Simulation summary

- Sr₅Sn₂As₆ (Pbam): G0W0 with spin-orbit coupling theoretical band gap 0.88 eV
- Hf₂N₂Po (P4₂/nmc): r2SCANh magnetic moment 0.00 μB per atom
- Li₄DyAl₈ (I4/mmm): r2SCAN bulk modulus 64 GPa
- LaSbS₃ (P2₁/c): an optimally tuned hybrid (PBE-based) tuned share of exact exchange at short range 27.0 %, spread of the Wannier function that it's tuned on 2.49 Å²
- MnSiTe3 (P-31m), double counting: fixed, kelvin: 600: r2SCAN+DMFT at 600 K with a fixed double counting, paramagnetic paramagnet's gap by DMFT 0.0 eV, paramagnet's largest lasting local moment along one axis by DMFT 4.00 μB, largest instantaneous local moment along one axis by DMFT 4.11 μB
- Zn₃Ga₁₀Ge₃P₁₆ (P-43n): HSE06 theoretical band gap 2.15 eV
- Cd₂Pt₂O₇(1 1 1) surface (Fd-3m), slab: large: RPBE adsorption energy of OH by RPBE 0.24 eV, adsorption energy of OOH by RPBE 3.40 eV, adsorption energy of OH less that of OOH by RPBE -3.15 eV
- Na2Ta4O11 (R-3c), no spin: r2SCAN+U bulk modulus 166 GPa
- wurtsalt ZnZrN2 (P3m1): r2SCAN bulk modulus 193 GPa
- Ta24Os5Ir3 (Im-3), (110) surface: PBEsol surface energy 3.35 J/m²
- Sc₃Hf₂N₄ (C2/m): r2SCAN formation energy -1.88 eV per atom
- Ba₂₄Zr₃RuO₃₁S (P4mm): r2SCAN shear modulus 34 GPa, Young's modulus 89 GPa
- LiCa₂YMg₂S₆(1 0 -1) surface (C2/m): r2SCAN+rVV10 surface energy 0.63 J/m²
- Ba₂PtZrO₆ (Fm-3m): r2SCAN+rVV10 volume 13.7 Å³ per atom
- CaMg₂Mn₂(CN₂)₅ (P-1): r2SCAN+rVV10 volume 11.5 Å³ per atom
- CaNdAlO4 (Cmmm): r2SCAN shear modulus 107 GPa, Young's modulus 266 GPa
- YNi (Cmcm): r2SCAN spin polarisation of the current, negative for the minority spin 0.00 %, lowest plasma frequency of any direction 3.24 eV, highest plasma frequency of any direction 5.22 eV, resistivity times mean free path 12.2 10⁻¹⁶ Ω m², resistivity times mean free path, along the best axis 8.8 10⁻¹⁶ Ω m², resistivity times mean free path, along the worst axis 21.0 10⁻¹⁶ Ω m²
- PdScO₂ (R-3m): r2SCAN magnetic moment 0.00 μB per atom
- PbBiCuO₂Se (P4/nmm), orbitals: Bi Cu O Pb Se: r2SCAN+rVV10 share of O p at the top of a free layer's filled states 4 %, share of Pb s at the top of a free layer's filled states 0.00 %, share of Pb p at the top of a free layer's filled states 0.00 %, share of Se s at the top of a free layer's filled states 1 %, share of Se p at the top of a free layer's filled states 43 %, share of Bi s at the bottom of a free layer's empty states 3 %
- Dy6Ni16Si7 (Fm-3m): r2SCAN density 8.42 g/cm³, energy above competing phases 209 meV/atom, states at Fermi level 0.56 per eV per atom
- IrSiP (Pmn21), (100) surface: r2SCAN work function 4.89 eV
- SrLaHfTaO₇ (Imma): r2SCAN bulk modulus 167 GPa
- PaV₃₁C₃₁H (C2/m): r2SCAN magnetic moment 0.00 μB per atom
- nickel nitrate (Ni(NO₃)₂) (I4₁/a), (2 1 1) slab: r2SCAN+U surface energy 0.20 J/m²